DFT results

Within SG4, PdTl2Br2Cl4(100) (space group I4/mmm) (thickness t = 13.9 Å) is found to have an ionization energy of 6.8 eV.